We ran PET-OMAD-S (machine-learned potential) on RbCsSc2S4 (P-6m2) and found that its elastic constant C44 is 31.46 GPa, its Poisson's ratio (Hill average) is 0.241, its longitudinal speed of sound in a polycrystal is 4.991 km/s, its transverse speed of sound in a polycrystal is 2.913 km/s and its elastic Debye temperature is 333.1 K.

We ran PET-OMat-S (machine-learned potential) on ordered KNaSe0.5Te0.5 (P4mm) and found that its elastic constant C44 is 10.16 GPa, its Poisson's ratio (Hill average) is 0.258, its longitudinal speed of sound in a polycrystal is 3.369 km/s, its transverse speed of sound in a polycrystal is 1.924 km/s and its elastic Debye temperature is 198.8 K.

We ran DFT-PBEsol on K2BeGeTe4 (I-4) and found that its elastic constant C44 is 10.39 GPa.

When AgZnGe (F-43m) is calculated with hybrid DFT (HSE06), the elastic constant C44 is 11.65 GPa and the Poisson's ratio (Hill average) is 0.474.

We ran PET-MAD-S 1.6 (machine-learned potential) on Ta4Al3 (P6/mmm) and found that its elastic constant C44 is 96.65 GPa, its Poisson's ratio (Hill average) is 0.233, its longitudinal speed of sound in a polycrystal is 5.302 km/s, its transverse speed of sound in a polycrystal is 3.128 km/s and its elastic Debye temperature is 405.7 K.

When Ti2MoPd (Fm-3m) is calculated with DFT (r2SCAN), the elastic constant C44 is 66.53 GPa, the Poisson's ratio (Hill average) is 0.311, the longitudinal speed of sound in a polycrystal is 6.017 km/s, the transverse speed of sound in a polycrystal is 3.148 km/s and the elastic Debye temperature is 421.3 K.

We ran DFT-PBEsol on CdPbP2 (I-42d) and found that its elastic constant C44 is 34.38 GPa, its Poisson's ratio (Hill average) is 0.308, its longitudinal speed of sound in a polycrystal is 3.887 km/s, its transverse speed of sound in a polycrystal is 2.046 km/s and its elastic Debye temperature is 228.5 K.

When Pb2CdS2Se (I4/mmm) is calculated with PET-MAD-S 1.6 (machine-learned potential), the elastic constant C44 is 9.46 GPa, the Poisson's ratio (Hill average) is 0.329, the longitudinal speed of sound in a polycrystal is 3.380 km/s, the transverse speed of sound in a polycrystal is 1.708 km/s and the elastic Debye temperature is 193.7 K.

We ran DFT (r2SCAN) on CaMg3 (Fm-3m) and found that its elastic constant C44 is 32.17 GPa, its Poisson's ratio (Hill average) is 0.254, its longitudinal speed of sound in a polycrystal is 5.657 km/s, its transverse speed of sound in a polycrystal is 3.249 km/s and its elastic Debye temperature is 363.3 K.

When Sc2HfIn3 (P4/mmm) is calculated with PET-OMAD-S (machine-learned potential), the elastic constant C44 is 60.44 GPa, the Poisson's ratio (Hill average) is 0.273, the longitudinal speed of sound in a polycrystal is 4.114 km/s, the transverse speed of sound in a polycrystal is 2.300 km/s and the elastic Debye temperature is 275.1 K.

When ordered GaP0.5As0.375Sb0.125 (P3m1) is calculated with GFN1-xTB (tight binding), the elastic constant C44 is 25.27 GPa, the Poisson's ratio (Hill average) is 0.314, the Vickers hardness (empirical estimate) is 4.020 GPa, the longitudinal speed of sound in a polycrystal is 4.679 km/s, the transverse speed of sound in a polycrystal is 2.436 km/s and the elastic Debye temperature is 282.2 K.

We ran PET-OMat-S (machine-learned potential) on CaTiIr (P4/nmm) and found that its elastic constant C44 is 22.80 GPa, its Poisson's ratio (Hill average) is 0.339, its longitudinal speed of sound in a polycrystal is 3.612 km/s, its transverse speed of sound in a polycrystal is 1.781 km/s and its elastic Debye temperature is 211.1 K.